DFT results

CsGeI2Br (Pmmm), -1% uniaxial strain along [100] by GLLB-SC => electron band mass 0.25 m_e
high quartz (O2Si), +0.75% biaxial strain in the (10-10) plane by GGA-PBE => electron band mass 0.52 m_e [experimental value: O2Si (amorphous): electron mass = 0.5 m_e (film, tunnelling effective mass, thermally grown thin oxide, Fowler-Nordheim tunnelling)]
BaH2S2Ti (Pmm2, #25) by GLLB-SC => electron band mass 0.62 m_e
ordered SnS0.25Se0.75 (Pm, #6) by vdW-DF2 (remark: doubtful) => electron band mass 0.34 m_e
MgO (Fm-3m) by r²SCAN => electron band mass 0.37 m_e
AlBN2 (Pmm2, #25), at 1.5 GPa by r2SCAN+D3(BJ) => electron band mass 0.46 m_e
Cl3F3Y2 (P-6m2, #187) by BLYP => electron band mass 1.00 m_e
BiCl3, free-standing 2D crystal, -0.8% uniaxial strain in its plane, at right angles to a shortest lattice vector by DFT-LDA => electron band mass 0.67 m_e
MoSSe (C2/m, #12), +1% biaxial strain in the (100) plane by r2SCAN+D3(BJ) (remark: doubtful) => electron band mass 0.66 m_e
ordered In0.4Ga0.6P (C2, #5) by GGA-PBE => electron band mass 0.07 m_e
ordered PbHf0.5Ti0.5O3 (Fm-3m, #225) by GGA-PBE (remark: doubtful) => electron band mass 0.83 m_e
CdSnO3 (C2/m) by r²SCAN => electron band mass 0.20 m_e
GaInO4Zn (R3m, #160) by GGA-PBE => electron band mass 0.18 m_e [experimental value: GaInO4Zn (amorphous): electron mass = 0.34 m_e]
Y2GeSiO7 (Cm) by mBJ => electron band mass 0.67 m_e
ordered Ga0.5Al0.5Sb0.25As0.75 (P-4m2, #115) by GGA-PBE => electron band mass 0.05 m_e
N8Si3Zr3 (P-6, #174) by GGA-PBEsol => electron band mass 0.47 m_e
K3SbTe4 (R3c) by GGA-PBE => electron band mass 0.46 m_e
Cu2GaAlTe4 (I-4), +2.4% uniaxial strain along [100] by PBE+D3(BJ) => electron band mass 0.05 m_e
Cl2CuLi (R-3m, #166), at 6 GPa by r²SCAN => electron band mass 0.42 m_e
Ge2Si (I-4m2), +1% biaxial strain in the (110) plane by GGA-PBEsol => electron band mass 0.26 m_e
C3Ge2Pb (P3m1, #156) by GGA-PBE => electron band mass 0.13 m_e
Ga5ScN6 (R3) by mBJ => electron band mass 0.28 m_e
PbSi5N8 (Pm) by DFT-LDA => electron band mass 0.56 m_e
HLiO6V2 (R3, #146) by GGA-PBE (remark: doubtful) => electron band mass 2.21 m_e
Ge5Si7 (P3m1, #156) by PBE+D2 => electron band mass 0.25 m_e
ordered Hf0.5Ti0.5O2 (P2_1, #4) by SCAN (remark: doubtful) => electron band mass 2.50 m_e
YPb2TaO6 (Amm2), +1.5% uniaxial strain along [010] by PW91 => electron band mass 0.44 m_e
AgLuO2 (R-3m, #166) by GGA-PBEsol => electron band mass 0.23 m_e
ordered AlSe0.5S0.5 (P-6m2, #187) by DFT-LDA => electron band mass 0.49 m_e
Al2O6PbSr (Imm2, #44) by PBE+U (remark: doubtful: the gap is so narrow that the bands may be inverted) => electron band mass 0.25 m_e
Pb4SnTe5 (C2/m, #12) by GGA-PBEsol (remark: doubtful) => electron band mass 0.12 m_e
Li4O4Ti (Cmcm, #63) by PBE+U (remark: doubtful: the k-points may have missed a band edge, or a crossing of bands) => electron band mass 2.25 m_e